Calculated properties

When an O atom (in C2H6ClO3Si; bonded to O and C; accepting an H bond from O) of the adsorbed product of the step O-SiMe2Cl* + O3 → O-SiMeCl(OOOMe)* (earlier: SiMe2Cl2 binds at O-H and loses Cl as HCl) on (101)-oriented α-cristobalite SiO2 with a single-silanol surface concentration of 4.9 × 10¹⁴ cm⁻² (0.61 nm⁻² coverage) is calculated with r2SCAN ΔSCF on r2SCAN+rVV10 geometries (remark: not checked against measurements; the product may have lower forms), the O 1s initial-state shift vs O bound to O in gaseous O3 is -0.24 eV.